Simulation summary

Compound, Space group, Theory, Relative total energy (Imm2 phase taken as zero) [meV atom⁻¹]
wurtzite SiGe, P63mc, SCAN, 25.23
2H-SiC, P63mc, MACE-MPA-0 (machine-learned potential), -637.2
akimotoite (magnesium metasilicate), "R-3, #148", SevenNet-0 (machine-learned potential), -130.4